the S-on-Ge defect in atomic layer 5 (site 8, next to 1 Ge and 3 Si atoms) of the Si₀.₅Ge₀.₅/amorphous Ti₀.₅₀(Si,Ge)0.50 junction, wide sample 3 was studied in r2SCAN meta-GGA, where its volume added by the dopant equals 2.62 Å³, its energy left once the dopant is taken out equals 0.00054 eV and its volume change left once the dopant is taken out, in size equals 0.17 Å³.